CsGaS2-mC16(001) slab in No. 15, thickness t = 5.5 Å by HSE06 -> calculated energy band gap 3.8 eV
Si4Ge3C in P-43m, In substituting for Si, 1 in 16 by LDA (remark: doubtful: it includes the strain energy of another functional's geometry) -> ΔE_sub 0.8 eV
Sn2Pb3Ge5 in No. 160, Bi dopant on a Sn site (site 1 of 2), Bi doping level: 12.5% by LDA -> density of states N(E) averaged over approximately E_F ± 0.4 eV 0.122 states/eV per atom
BeMg2S2Se in No. 156, neutral Se-on-S antisite (next to 3 Be and 1 Mg), vs. pure elements, 24 atoms/cell by MS2 (remark: doubtful: it includes the strain energy of another functional's geometry) -> ΔE_f 0.2 eV